Calculations on Au8Pd4InBi3 (I4/mmm) with PBEsol yield a V/N of 18.4 Å³ per atom. Calculations on a neutral Se vacancy (site 1 of 2) in Hf3S4Se2 (P3m1) (36-atom cell) with PBE+D3(BJ) yield a mean radial displacement of the defect's first coordination shell (positive outward) of 0.054 Å and a maximum host-atom displacement of 0.054 Å.